First-principles data

Ba4BrClF4I2 in No. 107 | PBEsol | mean electron effective mass: 0.51 electron masses
GaInAsBi in R3m | PET-MAD-S 1.6 (machine-learned potential) | formation energy: -0.21 eV per atom
CaCdO6Sn2 in No. 146 | PBEsol | bulk modulus: 125 GPa
Al4Ba(1 0 0) surface in No. 139, d_slab = 9.2 Å | PBE (remark: doubtful) | density of states within about 0.2 eV of the Fermi level: 0.489 states/eV per atom
ordered Ta0.875Nb0.125 in No. 229 | r²SCAN | density of states within about 0.4 eV of the Fermi level: 1.256 states/eV per atom
zirconium(IV) oxide in No. 29, O_{i}^0 defect, 24-atom supercell, Zr-rich conditions | optB88-vdW (remark: doubtful: it includes the strain energy of another functional's geometry) | formation energy: 7.12 eV
In3AsSb2 in P3m1, (11-20) surface, 9.0 Å film | PET-MAD-S 1.6 (machine-learned potential) | surface energy: 0.46 J/m²
NbS3SeSn in No. 156, V_{Se}^0 defect, 24-atom simulation cell, with respect to the elemental phases | r2SCAN+rVV10 (remark: doubtful: it includes the strain energy of another functional's geometry) | formation energy: 2.14 eV